First-principles data

Fr2NbCl6 [Fm-3m] was studied in r2SCAN+rVV10, where its shortest Nb–Cl bond length equals 2.43 Å and its shortest Fr–Cl bond length equals 3.67 Å.
Within r2SCAN+rVV10, KCeRhS3 [P2_1/m] is found to have a shortest Rh–S bond length of 2.34 Å, a shortest Ce–S bond length of 2.72 Å and a shortest K–S bond length of 3.20 Å.
Within r2SCAN, KPuO(PO4) [C2/c] is found to have a shortest P–O bond length of 1.55 Å, a shortest Pu–O bond length of 2.07 Å and a shortest K–O bond length of 2.55 Å.
Cs2KMnAs2 [Ibam] was studied in r2SCAN+rVV10, where its shortest Mn–As bond length equals 2.55 Å, its shortest K–As bond length equals 3.27 Å and its shortest Cs–As bond length equals 3.60 Å.
Within r2SCAN, YAu2Ga4 [Pnma] is found to have a shortest Au–Ga bond length of 2.59 Å and a shortest Y–Ga bond length of 3.02 Å.
Within r2SCAN, HfCoRh4Zn2 [P4/mmm] is found to have a shortest Co–Rh bond length of 2.59 Å, a shortest Rh–Zn bond length of 2.59 Å and a shortest Hf–Rh bond length of 2.69 Å.
Within r2SCAN+U, K2Na2NpO4 [C2/m] is found to have a shortest Np–O bond length of 2.21 Å, a shortest Na–O bond length of 2.29 Å and a shortest K–O bond length of 2.67 Å.
Ta7Ir6B8 [P6/m] was studied in r2SCAN, where its first-neighbor distance r(B–B) equals 1.85 Å, its shortest Ir–B bond length equals 2.29 Å and its shortest Ta–B bond length equals 2.39 Å.